Simulation summary

ordered Ti0.5Hf0.5Si (No. 26), on the lattice of TiNbSi2
functional: HSE06
average DOS within approximately ±0.2 eV of the Fermi level: 0.176 states/eV per atom